DFT results

DFT-LDA gives a (10$\bar{3}$)-oriented surface of hafnium tritelluride (P2$_1$/m) (remark: perhaps lowered by a distortion) a surface formation energy of 0.3 J m⁻². r2SCAN meta-GGA predicts that Ca$_6$O$_8$Pb (Fm$\bar{3}$m) has a modulus of rigidity (G) of 65 GPa and an elastic modulus of 162 GPa. r2SCAN+rVV10 gives Cu$_2$SSe$_2$Si (Imm2) a mean atomic volume of 19 Å³/atom. r2SCAN meta-GGA gives MoNb$_8$W$_2$ (C2/m) an incompressibility of 203 GPa. r2SCAN meta-GGA gives Ca$_5$Cr$_3$O$_{12}$ (Pnma) a formation energy from the elements of -2.8 eV per atom. r2SCAN meta-GGA gives a (10$\bar{1}$2)-oriented surface of F$_6$NaNiTl (P$\bar{3}$1c) a surface formation energy of 0.5 J m⁻². r2SCAN0 gives Ca$_{16}$O$_{48}$SnZr$_{15}$ (P$\bar{1}$) a mean atomic volume of 13 Å³/atom. r2SCAN meta-GGA predicts that a neutral S vacancy (VS) in Ag$_2$GePbS$_4$ (Ama2) has a net magnetic moment of the vacancy supercell relative to the pristine supercell of 0.00 μ_B. band alignment (HSE06, as a correction to r2SCAN+rVV10) predicts that a (001)-oriented surface of lithium aluminum molybdate (P$\bar{1}$) (against: CdTe) (remark: about 1.6 eV less on a face of like energy) has a HSE06 CBO vs. CdTe of 0.65 eV and a lowest carrier injection barrier from CdTe calculated with the HSE06 hybrid functional of 0.65 eV. r2SCAN, against HSE06's band edges gives an Ag interstitial (Ag$_{\mathrm{i}}$) in Bi$_2$Ca$_2$O$_5$ (P$\bar{1}$) a donor ionization energy of 1.30 eV, an acceptor transition level relative to the valence band maximum of 2.46 eV and a depth ΔE of the deepest defect level from the closer of E$_c$ and E$_v$ of 1.30 eV. DD-r2SCANH with spin-orbit coupling predicts that NbO$_5$Ta (Pnma) has a calculated band gap E$_g$ of 5.0 eV. r2SCAN meta-GGA predicts that a (100)-oriented surface of CoFeZr (Imma) has a surface formation energy of 2.3 J m⁻².